DFT results

PBEsol run on HfTiTe₄, neutral Ti-site vacancy (V_Ti) in a sheet, 36-atom supercell finished: out-of-plane distance between the outermost atoms = 3.590 Å, mean outward relaxation of the nearest neighbours around the defect = -0.020 Å, largest host-atom relaxation distance = 0.312 Å
PBEsol run on (101̄0)-oriented Sc₂VN₃ surface [P3̄m1], 13.3-Å-thick slab finished: E_vac − EF = 3.0 eV